Calculated properties

## periclase (MgO), F–Ti complex ($\mathrm{F_{O}}$–$\mathrm{Ti_{Mg}}$), charge +1, spin 1, about C4v symmetry, nucleus: O with 5 Mg at 2.05 to 2.11 Å and 1 Ti at 2.16 Å, 2.16 Å from the atom with the most spin
DD-PBE0 on HSE06 geometries results
isotropic ¹⁷O hyperfine coupling a: 0.92 MHz
axial ¹⁷O hyperfine coupling b (A∥ = a + 2b): 1.83 MHz
quadrupole coupling eQVzz/h of ¹⁷O: -0.40 MHz
net spin on the atom (in its Voronoi cell): 0.057 electrons

## vapor-phase oxidative addition reaction between Rh(acac)(CO) and HF yielding RhH(acac)F(CO), acac: acetylacetonate
PBE0-D3(BJ)//ωB97X-D3(BJ) results
remark: the same calculation in ωB97M-V missed its lab check on activation energies
activation enthalpy at 298 K (from separated reactants, singlet path): 13.6 kJ/mol

## ordered AlSb$_{0.5}$As$_{0.5}$ [No. 115], Ti interstitial, atomically ordered alloy
DD-RSH-CAM results
distance from the Ti atom to its nearest neighbour, Al (charge +2): 2.78 Å
distance from the Ti atom to its nearest neighbour, Al (charge +1): 2.74 Å

## clean Ru(0001), band of the antisymmetric C-H stretch of CH3 bonded to three Ru (one mode per cell) at the reacting site after the step AlMe2(OiPr) → AlMe(OiPr)* + Me*, supercell cross-section 1.0 nm²
r²SCAN+rVV10 results
remark: not checked against measurements; the product may have lower forms
infrared intensity (per cell, field normal to the surface): 0.0 km/mol

## amorphous In-Ga-Zn oxide (In:Ga:Zn = 5:1:3), O atom (bonded to 2 In and 1 Zn; 3.79 Å from the defect) at interstitial H (charge +1; as a hydroxyl; nearest metals Ga at 2.5 Å, In at 2.6 Å, In at 2.6 Å, In at 2.9 Å and In at 3.1 Å)
HSE06 on r²SCAN geometries results
remark: such values missed their lab check; a learned potential made the glass
quadrupole coupling C_Q of ¹⁷O: 3.75 MHz

## GaSb [No. 216], interstitial zinc at the 90° Shockley partial with an gallium core, Burgers vector 1/6⟨112⟩, line along ⟨110⟩, glide plane (111), core structure: glide set, with the double-period reconstruction, one defect per 17.3 Å of line
r²SCAN results
remark: not checked against measurements
transition level above the bulk valence band (+2/0, at the core): 0.18 eV

## Zn in fcc Ir (at the Σ3 (111)[1$\bar{1}$0] coherent twin STGB), substituted for Ir, areal solute concentration 3.12 atoms/nm²
LAK + Landauer transport results
remark: the same calculation in r2SCAN missed its lab check on pure metals' clean boundaries; may not be converged
specific resistance added to the clean boundary's: 0.267 fΩ m²
specific resistance: 0.366 fΩ m²
mean electron reflection probability: 40.5 %
Landauer conductance per area: 1.105 ×10¹⁵ S/m²

## gaseous Cu(hfac)2, name: bis(hexafluoroacetylacetonato)copper
PBE0-D3(BJ)//ωB97X-D3(BJ) results
remark: not checked against measurements; a ground state's spin is unsure
adiabatic ionization energy: 9.44 eV

## bixbyite Sc$_2$O$_3$, Sc-site Mo, Wyckoff 8a site, 6-fold coordinated by O, mean neighbour distance 2.12 Å
r²SCAN results
remark: the spin is unsure
local moment on the Mo atom (charge -2, in its PAW sphere): 1.27 μB

## amorphous HfO$_2$ with 6.7 F per nm², with adsorbed NF$_3$, adsorbed as the whole molecule, 0.84 per square nanometre
r²SCAN+rVV10 results
remark: one small patch, and a learned potential made the glass; the surface is metastable, as it has a lower form; at best metastable, as a reacted form is lower in r2SCAN+rVV10
deformation energy of the surface: 0.02 eV
deformation energy of the adsorbate: 0.02 eV
interaction energy of the deformed adsorbate and surface: -0.57 eV
nonlocal dispersion term of the adsorption energy: -0.24 eV
zero-point energy change on adsorption: 0.04 eV
highest harmonic wavenumber of the adsorbate: 1074 cm-1

## wurtzite GaN alloyed with Li and Ta at 16.7% and 16.7% of the cation sites, respectively, fully relaxed Ga$_{32}$Li$_8$Ta$_8$N$_{48}$ supercell, one special quasi-random structure
r²SCAN+rVV10 results
effective coordination number of Ga: 3.8
mean bond length of Ga: 1.938 Å
effective coordination number of Li: 3.7
mean bond length of Li: 2.032 Å
effective coordination number of Ta: 3.9
mean bond length of Ta: 1.949 Å

## amorphous InGaZnO_x (In/Ga/Zn molar ratio 3/1/1), Zn atom (bonded to 4 O; 3.05 Å from the defect) at an O vacancy (charge +2; the missing O was bonded to 3 In; nearest metals In at 2.4 Å, In at 2.5 Å, In at 3.0 Å, Zn at 3.1 Å and In at 3.2 Å)
r²SCAN results
remark: not checked against measurements; a learned potential made the glass; without the cell's charged background, about 0.2 eV higher per unit of positive charge; with the core hole its sign may differ
initial-state Zn 1s binding-energy shift (relative to its element's mean in the defect-free film): -0.25 eV
initial-state Zn 1s binding-energy shift (relative to the same atom without the defect): -0.07 eV

## aqueous cleavage of the Si-O bond of Si(OH)2-O in the ring Si(OH)2O(SiH2O)3 (a cluster model of SiO2) by HF2⁻ with NH4⁺, associative mechanism, not the lowest pathway located, 3 additional explicit waters, preformed etchant complex at 1 mol/L
ωB97M-V/C-PCM//B3LYP-D4 results
remark: this method missed its lab check
Gibbs energy barrier at 25 °C (largest rise from the reactants or any minimum reached first): 57.9 kJ/mol

## InGaZnO$_4$ (amorphous, quench rate = 270 K/ps), O atom (bonded to 2 Ga and 1 Zn; 2.90 Å from the defect) at an O vacancy with one H 2.1 Å away (charge -1; as H on metal; the missing O was bonded to 1 Ga and 3 Zn; the metals nearest to the vacant site are Ga at 1.7 Å, Zn at 1.8 Å, Zn at 2.0 Å, Zn at 2.6 Å and Zn at 2.7 Å)
r²SCAN results
remark: such values missed their lab check; a learned potential made the glass; it may ionize in a larger cell; metals trap two of the electrons, and in HSE06 such forms are almost never as stable as charge +1; includes a lasting rearrangement of the glass
quadrupole coupling C_Q of ¹⁷O: 4.89 MHz
field-gradient asymmetry η: 0.77

## the gas-phase dissociation ZrH(NHMe)3 → Zr(NHMe)3 + H
CCSD(T)//ωB97X-D3(BJ) results
remark: not checked against measurements
bond dissociation energy at 0 K: 3.18 eV

## initially adsorbate-free p(2×2) asymmetric-dimer Si(100) slab with Cl added at an areal density of 10.2 nm⁻², one impact of a neutral 35 eV Ar atom, incident along the surface normal, aim point 0.1 Å from the topmost Si, trajectory 1.85 Å from Cl (1.0 Å above the top) and 0.10 Å from a top Si, T = 0 K, depth measured down from the topmost host atom (negative above)
r²SCAN molecular dynamics results
remark: one trajectory, not a mean
distance from the projectile to its nearest atom (at 43.4 fs): 2.36 Å
distance from the projectile to its nearest atom (at 75.1 fs): 2.76 Å
distance from the projectile to its nearest atom (at 102.1 fs): 3.34 Å
distance from the projectile to its nearest atom (at 129.1 fs): 4.02 Å

## ZrN [Fm-3m], interstitial He, most stable site, He next to 4 N and 4 Zr
r²SCAN results
remark: rough, from a coarse k-mesh
relaxation volume: 5.1 Å³

## amorphous In-Ga oxide (In:Ga = 3:1), O atom (bonded to 3 In and 1 Ga at 2.12 to 2.21 Å), defect-free, quenched sample 6
LAK on r²SCAN geometries results
remark: such values missed their lab check; a learned potential made the glass
quadrupole coupling C_Q of ¹⁷O: -3.27 MHz

## Mg atom on the Ga site of a Ga dangling bond backed by three N, near the interface of Si$_3$N$_4$ on the polar faces of Al$_{0.25}$Ga$_{0.75}$N, 0.6 Å deep in Al$_{0.25}$Ga$_{0.75}$N, measured from interface 1, its cation face (0001) adjoining Si$_3$N$_4$
r²SCAN results
remark: one site in one model; not checked against measurements
passivation reaction energy (negative if exothermic) exchanging atoms with hcp Mg and α-Ga (Fermi level at mid-gap of Al0.25Ga0.75N): -0.99 eV

## monoclinic ZrO2 [P21/c], Hf on Zr's site next to interstitial O, charge +2, atom: O with 2 O at 1.47 to 1.50 Å and 2 Zr at 2.29 to 2.60 Å, part of the defect
r²SCAN ΔSCF results
remark: such values missed their lab check
initial-state part of the O 1s shift (relative to the mean over O's sites in the perfect crystal): 6.01 eV

## (101) surface of α-cristobalite SiO$_2$ with 4.9 Q³ silanols/nm², band of the bend of OH bonded to Si (mixed with the motion of the slab's own bonds; the lower in wavenumber of 2 such; one mode per cell) at the reacting site after the step Ru(chd)(CO)3 → Ru(chd)(CO)2* + CO (chd = 1,3-cyclohexadiene), supercell cross-section 1.6 nm²
r²SCAN+rVV10 results
remark: the product may have lower forms
share of the named motion in the band: 53 %

## clean InP(110), etch step *PH2 + *PH → *P + PH3(g) (PH3 forming from PH2 and a neighbouring PH; once the site has reacted with 3 HCl), 1.47 nm^2 surface supercell
HSE06-D3(BJ)//r²SCAN+rVV10 results
remark: not checked against measurements; the initial surface may have a lower form; the reference surface relaxed to a lower form
reaction energy (to the separated products): 1.52 eV
reaction energy (to the adsorbed products, before desorption): 0.18 eV

## clean InAs(111)B-2×2, reaction In(CH3)3(g) → In(CH3)2* + CH3* (dissociative adsorption) at two atoms of one trimer (bare As and bare As), 1.92 nm² cell
ωB97M-V//r²SCAN+rVV10 results
remark: not checked against measurements; other bonds change too
reaction energy (from the separated reactants to the product): -0.47 eV

## amorphous InGaZnO_x (In/Ga/Zn molar ratio 2/1/2), O atom (bonded to 3 In and 1 Zn; 3.31 Å from the defect) at an O vacancy (charge +2; the missing O was bonded to 2 In, 1 Ga and 1 Zn; nearest metals Ga at 2.1 Å, Zn at 2.4 Å, In at 2.4 Å, In at 2.7 Å and Ga at 3.0 Å)
r²SCAN results
remark: such values missed their lab check; a learned potential made the glass; includes a lasting rearrangement of the glass; the sign means little, as η is near 1
quadrupole coupling C_Q of ¹⁷O: 1.50 MHz
field-gradient asymmetry η: 0.97

## amorphous In2O3, O atom (bonded to 4 In; 2.70 Å from the defect) at an O vacancy (charge 0; the missing O was bonded to 4 In; nearest metals In at 1.9 Å, In at 2.0 Å, In at 2.4 Å, In at 2.5 Å and In at 3.6 Å)
r²SCAN results
remark: such values missed their lab check; a learned potential made the glass; it may ionize in a larger cell
quadrupole coupling C_Q of ¹⁷O: -2.08 MHz
field-gradient asymmetry η: 0.80

## O interstitial defect in the vicinity of the monoclinic HfO$_2$(001)/a-SiO$_2$ interface, m-HfO$_2$ side, d = 0.1 Å from interface 1, q = +2: bonded to 1 O, q = -2: bonded to 2 Si
HSE results
remark: one site in one model; includes a wider rearrangement of the stack; the defect moves or rebonds away from this site; not converged with the cell's size; its depth differs with its charge; this method missed its lab check
effective correlation energy U (charge +1): -1.35 eV
effective correlation energy U (charge 0): 0.56 eV
effective correlation energy U (charge -1): 0.10 eV

## amorphous In-Zn oxide (In:Zn = 5:1), O atom (of a hydroxyl; neighbours In at 2.14 Å (which has 5 O), In at 2.22 Å (6 O), In at 2.33 Å (5 O); H at 1.001 Å; 1.0 Å from the defect) at interstitial H (charge +1; as a hydroxyl; nearest metals In at 2.5 Å, In at 2.6 Å, In at 2.7 Å, In at 2.9 Å and In at 3.0 Å), 1 eV broadening, energy scale calibrated to ZnO's measured peak
r²SCAN with a full core hole results
remark: not checked against measurements; a learned potential made the glass
peak cross-section of the O K-edge absorption (1st of 2 peaks): 0.91 Mb
peak cross-section of the O K-edge absorption (2nd of 2 peaks): 1.46 Mb

## the reaction SiH3N(CH3)2* → SiH2N(CH3)2* + H* on Si-terminated tetragonal WSi2(112) precovered with 6.4 Br per nm², 1.24 nm² cell
harmonic transition-state theory on optB88-vdW//rev-vdW-DF2 results
remark: the same calculation in rev-vdW-DF2 missed its lab check on clean surfaces' barriers; the surface itself rearranges; the layer has a lower arrangement that the search missed; the layer rearranges into a higher form than its reference, and a lower one may exist; DFT didn't follow the whole path; may be too fast, as any rise to the separated fragments isn't counted
log10 of the forward rate constant in s⁻¹ (200 °C): -2.7
log10 of the forward rate constant in s⁻¹ (300 °C): -0.5
log10 of the forward rate constant in s⁻¹ (400 °C): 1.0

## hexagonal La2O3 [P-3m1], Sn on La's site, net spin 0 μB at charge +1 and 1 μB at charge 0, in a metastable form at charge 0
DD-r²SCAN results
remark: one charge is never the lowest (negative U); one vibration describes it poorly; such values missed their lab check
Huang Rhys factor (charge +1, from the geometry of charge 0): 66
effective phonon energy (charge +1, along the +1/0 configuration coordinate): 33 meV
effective phonon energy (charge 0, along the +1/0 configuration coordinate): 23 meV

## a Ga vacancy with added H near the interface of Al2O3 on GaN(0001), 3.4 Å into the GaN from interface 1, the Ga face, (0001), of GaN against Al2O3
HSE results
remark: one site in one model; this method missed its lab check
isotropic N-14 hyperfine coupling of the atom with the most spin (charge state -1): 32.0 MHz

## clean Pd(111), Cl atom (bonded to Hf) of intact adsorbed HfCl4, adsorbed at an areal density of 0.95/nm²
r²SCAN on r²SCAN+rVV10 geometries results
remark: a charge-transfer final state, so the main line may lie higher
Bader charge of Cl (with the core hole, counting its charge): 0.04 e
adsorbate's gain of Bader electrons with the core hole (which overstates the charge transfer): 0.69

## [Mn(H$_3$SiO$_4$)(H$_2$O)$_5$]²⁺ in aqueous solution, octahedral, quintet, ligand bound by 1 O, protonated at O ×3; ligand, in any protonation state: silicate
B3LYP-D4/C-PCM with no outer waters results
highest harmonic wavenumber: 3817 cm-1